PBEsol run on SnGeSi₂O₈ (Immm, No. 71), under uniaxial strain of -2% in the [100] direction finished: computed smallest direct gap = 2.588 eV